Calculated properties

HSE12s gives a two-dimensional structure of Mo2S2SeTe (in-plane strain: +0.8%, biaxial) a spectral absorptance of the suspended film at a wavelength of 589 nm of 5.145 % and a spectral absorptance of the suspended film at a wavelength of 193 nm of 15.39 %.